Within r2SCAN+rVV10, the band of the Si-O stretch of OH bonded to Si (mixed with the motion of the slab's own bonds; bend of OH bonded to Si; the higher in wavenumber of 2 such; 2 modes per cell) at the reacting site before the step O-MoCl4* + SiH4 → O-MoHCl3* + SiH3Cl (earlier: MoCl5 binds at O-H and loses Cl as HCl) on α-cristobalite SiO2(101) with 4.9 single silanols per nm² (1.6 nm² cell) (remark: not checked against measurements) is found to have a per-cell infrared absorption intensity for light polarized normal to the surface of 170 km/mol. The band of the symmetric N-H stretch of NH2 bonded to Si (4 modes per cell) at the reacting site before the step N-H* + MoO2Cl2 → N-MoO2Cl* + HCl on NH₂/H-terminated Si(100)-(2×1) (one of each per dimer, all NH₂ on the same side of the dimer row) (1.2 nm² cell) was studied in rev-vdW-DF2 (remark: not checked against measurements), where its per-cell infrared absorption intensity for light polarized normal to the surface equals 12 km/mol. Within DFT-PBEsol, the band of the W-C stretch of C bonded to O and W (2 modes per cell) at the reacting site after the step W(CO)6 → W(CO)5* + CO* on bare Ru(0001) (1.0 nm² cell) (remark: not checked against measurements; the product may have lower forms) is found to have a per-cell infrared absorption intensity for light polarized normal to the surface of 4.7 km/mol. Within r2SCAN+rVV10, the band of the antisymmetric C-H stretch of CH2 bonded to C and N (2 modes per cell) at the reacting site before the step O-H* + O-SiH2(NEt2)* → (O)2SiH2* + HNEt2 (earlier: SiH2(NEt2)2 binds at O-H and loses NEt2 as HNEt2) on amorphous InGaZnO₄ surface model (OH coverage = 6.9 nm⁻²) (1.2 nm² cell) (remark: not checked against measurements; one small patch, and a learned potential made the glass) is found to have a per-cell infrared absorption intensity for light polarized normal to the surface of 1.7 km/mol. The band of the bend of OH bonded to two Hf (the 2nd highest in wavenumber of 5 such; one mode per cell) at the reacting site before the step O-H* + MoO2Cl2 → O-MoO2Cl* + HCl on amorphous HfO₂ surface model (OH coverage = 6.7 nm⁻²) (1.2 nm² cell) was studied in r2SCAN+rVV10 (remark: not checked against measurements; one small patch, and a learned potential made the glass), where its per-cell infrared absorption intensity for light polarized normal to the surface equals 21 km/mol. Within DFT-PBEsol, the band of the bend of OH bonded to three La (the higher in wavenumber of 2 such; 6 modes per cell) at the reacting site after the step O-H* + MoO2Cl2 → O-MoO2Cl* + HCl on hydroxylated hexagonal La₂O₃(0001) at a coverage of 10.0 OH per nm² (1.2 nm² cell) (remark: not checked against measurements; one of several forms of this termination; the product may have lower forms; rough, from few k-points) is found to have an IR band intensity per simulation cell (sum over both field directions parallel to the surface) of 670 km/mol. Within r2SCAN+rVV10, the band of the skeletal bend at O bonded to Al, C and two Mo (mixed with the rock of CH3 bonded to C; one mode per cell) at the reacting site after the step AlMe2(OiPr) → AlMe(OiPr)* + Me* on bare molybdenum (110) substrate (1.1 nm² cell) (remark: not checked against measurements; the product may have lower forms) is found to have a per-cell infrared absorption intensity for light polarized normal to the surface of 1.8 km/mol.